First-principles data

dimolybdenum nitride (I4$_1$/amd, #141), Os$_{\mathrm{Mo}}$
functional: RPBE on r2SCAN geometries
remark: not checked against measurements; the host's order may not be its lowest; the perfect host can distort, which makes this less sure; may not be converged with the cell's size
solution energy (against bulk Os and bulk Mo): 1.22 eV

amorphous phase of AlN, reaction Al-N + H2S → Al-SH + H-N of one molecule with one Al-N bond, lowest among the bonds of this kind examined
functional: r2SCAN on r2SCAN+rVV10 geometries
remark: the same calculation in r2SCAN+rVV10 missed its lab check on reaction energies; a learned potential made the glass; the search is unsure in glasses with a metal; the attacked bond doesn't fully break
reaction energy (from the free gas and the empty glass, negative if favourable): 0.68 eV

hexagonal La2O3 (P-3m1), Hf on La's site next to N on O's site, charge 0, at a 4-fold site of O, C3v symmetry, local vibrational mode: the highest of 3, mainly a stretch of Hf-N
functional: PBEsol at r2SCAN's lattice
remark: its lab check passed, but had no case like this
harmonic wavenumber: 739 cm-1

wurtzite zinc(II) oxide, (v$_{\mathrm{O}}$–Ag$_{\mathrm{Zn}}$) defect complex, most favourable atomic arrangement for each defect charge
functional: DD-r2SCAN
remark: not checked against measurements
relaxation volume (charge +2, Fermi level at the valence band top): 16.8 Å³
relaxation volume (charge +2, Fermi level at the conduction band bottom): 21.8 Å³
slope of the formation energy with tensile biaxial strain in the (001) plane (charge +2, Fermi level at the valence band top): -273 meV/%
slope of the formation energy with tensile strain under uniaxial stress along [100] (charge +2, Fermi level at the valence band top, minimum over orientations): -112 meV/%
slope of the formation energy with tensile strain under uniaxial stress along [100] (charge +2, Fermi level at the valence band top, maximum over orientations): -56 meV/%